First-principles data

## amorphous SiO$_2$ surface with a free OH density of 1.4 nm⁻², one impact of a neutral 25 eV Ne atom, incident along the normal, on a line that passes 0.34 Å from O 0.6 Å below the top and 1.46 Å from Si 1.2 Å below the top, slab at 0 K, depths below the host's highest atom, negative above it
r2SCAN molecular dynamics results
remark: the total energy wasn't well conserved; one trajectory, not a mean; a learned potential made the glass
potential energy gained by the system at time 41.5 fs: 14.77 eV
potential energy gained by the system at time 53.5 fs: 16.78 eV
potential energy gained by the system at time 101.5 fs: 15.55 eV
potential energy gained by the system at time 152.5 fs: 14.80 eV
potential energy gained by the system at time 246.5 fs: 11.03 eV
potential energy gained by the system at time 324.9 fs: 8.76 eV

## ($\bar{1}$11) surface of monoclinic HfO$_2$, originally clean, then Cl-substituted (O replaced by 2 Cl, 3.1 per nm²), recoil ejection of Hf from the surface, kick along the outward normal to the Hf atom, which has 5 Hf-O and 1 Hf-Cl bonds to the surface and lies 2.63 Å below the highest atom, 1.31 nm² cell at 0 K, one trajectory after a recoil of 22.56 eV
r2SCAN molecular dynamics results
remark: may be off, as the trajectory didn't conserve energy well
potential energy gained by the system at time 10.41 fs: 1.85 eV
potential energy gained by the system at time 22.27 fs: 4.75 eV
potential energy gained by the system at time 35.43 fs: 6.42 eV
potential energy gained by the system at time 47.62 fs: 8.44 eV
potential energy gained by the system at time 64.22 fs: 10.97 eV
potential energy gained by the system at time 85.56 fs: 13.49 eV